Simulation summary

crystal; space group; case; method; result
TiAuCu2; P4/mmm; -1% biaxial strain in the (001) plane; MACE-MPA-0 (machine-learned potential); "energy relative to the unstrained cell 0.932 meV/atom; mean in-plane stress, positive in tension -1.002 GPa"
Sc2CoHfGe3; Pnma; -; DFT-PBE; "lattice constant a 11.90 Å; lattice constant b 3.991 Å; lattice constant c 10.27 Å"